Calculations on the (100) LaNi₂Zn₃ surface in #62 (without spin polarization) with DFT-r2SCAN yield a surface energy of 1.14 J/m².

With DFT-r2SCAN, we obtain for Tl4RhRu3O14 in R-3m an energy to give off O2 of 2.01 eV per molecule and a mass that the first step gives off as O2 of 1.2 %.

With DFT-r2SCAN, we obtain for the (10-10) NiCuBi₂ surface in #164 (without spin polarization) a surface energy of 0.65 J/m².

Calculations on Fe₅Ni₄ in #12 with DFT-r2SCAN yield a density of 8.38 g/cm³, an energy above competing phases of 76 meV/atom, a cohesive energy of 4.68 eV/atom and a states at Fermi level of 0.69 per eV per atom.

With DFT-r2SCAN, we obtain for Sr₃NiCu₃ in #12 a volume of 24.9 Å³ per atom.

With r2SCAN+rVV10, we obtain for Cs₄Rb₂C₃₂Te₉ in #25 a density of 3.75 g/cm³, an energy above competing phases of 54 meV/atom, a cohesive energy of 6.07 eV/atom and a states at Fermi level of 0.13 per eV per atom.

Calculations on ordered Ga₀.₈Al₀.₂N in #119 with an optimally tuned hybrid (PBE-based) yield a tuned share of exact exchange at short range of 26.4 % and a spread of the Wannier function that it's tuned on of 1.38 Å².

With derived from a search for surface states (r2SCAN), we obtain for Zn₃BeAl₈O₁₆ in #115 (remark: may differ on a face or cut of like energy) a share of the crystal's semilocal gap that the face keeps of 84 %.

With DFT-r2SCAN, we obtain for a neutral Cd vacancy defect (Vac(Cd)) in Cd₂SnGeP₄ in #82 (in the cadmium-rich limit) a formation energy of 2.93 eV.

With DFT-r2SCAN, we obtain for Ta₂Te₂O₁₁ in #15 a formation energy of -1.94 eV per atom.

With r2SCAN+rVV10, we obtain for the (111) LiMgMnIn₁₂Al₂As₁₆ surface in #42 a surface energy of 0.73 J/m².

With DFT-HSE06, we obtain for Sc₃InO₆ in #73 a formation energy of -3.19 eV per atom.